{"compound": "InGaZnO4 (amorphous)", "system": "O atom (bonded to 1 In, 1 Ga and 2 Zn; 3.47 Å from the defect) at interstitial H (charge -1; as a hydroxyl; nearest metals Zn at 2.5 Å, Zn at 2.6 Å, In at 2.6 Å, In at 2.8 Å and Ga at 2.9 Å)", "method": "DFT (r2SCAN)", "remark": "not checked against measurements; a learned potential made the glass; metals trap two of the electrons, and in HSE06 such forms are almost never as stable as charge +1; includes a lasting rearrangement of the glass; without the cell's charged background, about 0.2 eV higher per unit of positive charge; with the core hole its sign may differ", "O 1s XPS binding energy shift (initial-state approximation) referenced to the mean of all O sites in the defect-free film [eV]": 0.13, "initial-state O 1s core-level binding energy shift relative to the same atom in the defect-free structure [eV]": -0.01}